Sc₆SnAs₂Te₃ (C2/m) / DFT-r2SCAN / real part of the relative permittivity at 633 nm: 5.2 / ε″(633 nm): 11
Sr-Ag-Ga compound Sr₂Ag₁₂Ga₅ (R3̄m) / DFT-r2SCAN / real part of the relative permittivity at 633 nm: -18 / ε″(633 nm): 13
Nb-Rh-Pd compound NbRh₂Pd₂ (Cmcm) / DFT-r2SCAN / real part of the relative permittivity at 633 nm: 3.1 / ε″(633 nm): 37
Yb-Ga compound YbGa (Pm3̄m) / DFT-r2SCAN / real part of the relative permittivity at 633 nm: 1.5 / ε″(633 nm): 17
Nb-Ir-Cu compound Nb₂Ir₉Cu (P4/mmm) / DFT-r2SCAN / real part of the relative permittivity at 633 nm: 3.4 / ε″(633 nm): 37
Ti-Ta-Nb-Rh compound TiTaNbRh (P4mm) / DFT-r2SCAN / real part of the relative permittivity at 633 nm: -7.4 / ε″(633 nm): 23
Mg-Pd-Cu compound Mg₂Pd₃Cu₂ (C2/m) / DFT-r2SCAN / real part of the relative permittivity at 633 nm: -7.0 / ε″(633 nm): 12
SmAsS (Pnma) / DFT-r2SCAN / real part of the relative permittivity at 633 nm: 8.3 / ε″(633 nm): 18